Simulation summary

We ran r2SCAN meta-GGA on a Ge dangling bond (backed by two Ge and one Si) with added NH2 near the interface of SiO2 on relaxed Si0.25Ge0.75(001) (0.5 Å into the Si0.25Ge0.75 from interface 2) (remark: one site in one model; shallow levels aren't counted; a lower structure may be missing) and found that its equilibrium defect charge state across the full band gap of Si0.25Ge0.75 is 0.00 e.